Calculated properties

GaN, Ca dopant on a Ga site, charge +1, spin 1, about Cs symmetry, nucleus: Ga with 4 N at 1.91 to 1.98 Å, 1.98 Å from the atom with the most spin, mean of 2 alike | DD-PBE0 on HSE06 geometries | e²qQ/h for ⁶⁹Ga: 23.3 MHz | spin density integrated over the atom's Voronoi cell: -0.005 electrons